Calculated properties

NiIn2Se4 [P1, triclinic], at 300 K | r2SCAN+rVV10 | percentage ratio of third-order to harmonic forces under classical thermal sampling 21 | percent of heat-carrying phonon scattering due to four-phonon processes 11 | coherence contribution to lattice thermal conductivity in percent 3
CaPdIrO6 [P-31c, trigonal], at 300 K | r2SCAN | percentage ratio of third-order to harmonic forces under classical thermal sampling 14 | percent of heat-carrying phonon scattering due to four-phonon processes 4 | coherence contribution to lattice thermal conductivity in percent 2
Bi2Sn2Te5 [P-3m1, trigonal], at 300 K | r2SCAN+rVV10 | percentage ratio of third-order to harmonic forces under classical thermal sampling 22 | percent of heat-carrying phonon scattering due to four-phonon processes 15 | coherence contribution to lattice thermal conductivity in percent 6
Ca2MgF6 [P42/mnm, tetragonal], at 300 K | r2SCAN | percentage ratio of third-order to harmonic forces under classical thermal sampling 21 | percent of heat-carrying phonon scattering due to four-phonon processes 13 | coherence contribution to lattice thermal conductivity in percent 14